Simulation summary

MACE-MPA-0 (machine-learned potential) gives Zn_Pt in W6RhPt in P4/mmm, tetragonal (1 in 4) a ΔE_sub of 1.24 eV.